| Formula | System | Theory | Remark | Result |
|---|---|---|---|---|
| amorphous InGaZnO_x (In/Ga/Zn molar ratio 1/2/1) | In atom (bonded to 6 O; 3.84 Å from the defect) at an O vacancy with one H 3.9 Å away (charge -1; as H on metal; the missing O was bonded to 1 In, 2 Ga and 1 Zn; the metals nearest to the vacant site are Ga at 1.8 Å, In at 2.0 Å, In at 2.2 Å, Zn at 2.5 Å and In at 3.2 Å) | HSE06 on r2SCAN geometries | such values missed their lab check, which had only other elements; a learned potential made the glass; the structure isn't a minimum in HSE06; metals trap two of the electrons, and in HSE06 such forms are almost never as stable as charge +1 | ¹¹⁵In quadrupolar coupling constant C_Q 134 MHz |
| conversion of the ring species cyclo[CCCH2CH2CH(O)CCH2CH]* to cyclo[CCCH2CH2CH(O)CCHCH]* with release of H* onto Ir(100) | - | optB88-vdW//rev-vdW-DF2 | not checked against measurements | reaction energy for separately adsorbed reactants and products -0.07 eV |
| monoclinic HfO2 | nearest-neighbor C_O–Ta_Hf pair, charge -2, spin 1/2, on the O site with 4 Hf at a mean 2.20 Å, about C1 symmetry, nucleus: Hf with 7 O at 2.05 to 2.27 Å, 3.4 Å from the atom with the most spin | PBEsol on HSE06 geometries | hardly checked against measurements for such a metal; the isotropic part lacks core polarization | Hf-177 isotropic HFCC 11.0 MHz; dipolar ¹⁷⁷Hf hyperfine coupling constant T (A∥ = a_iso + 2T) -0.46 MHz |
| hydroxylated α-Al2O3(0001), with 15.3 bridging OH per nm² | band of the Al-O stretch of OH bonded to two Al (5 modes per cell) at the reacting site before the step O-H* + O-HfCl3* → (O)2HfCl2* + HCl (earlier: HfCl4 binds at O-H and loses Cl as HCl), 1.4 nm² cell | PBEsol | not checked against measurements; less sure, as it couples to atoms that were held; rough, from few k-points | integrated IR absorption intensity per cell, summed over both in-plane polarisations 930 km/mol |